We ran RPA@r²SCAN on Hf2SnGeO8 (I-4m2) and found that its energy of formation is -2.69 eV/atom.
We ran PET-OMat-S (machine-learned potential) on PdAu2InSb2 (P-4m2, No. 115) and found that its energy of formation is -0.08 eV/atom.
When Y4Au3Zn (P4/mmm) is calculated with vdW-DF3-opt1, the energy of formation is -0.78 eV/atom.
When BaPdNiSi (R3m, No. 160) is calculated with HSE06, the energy of formation is -0.59 eV/atom.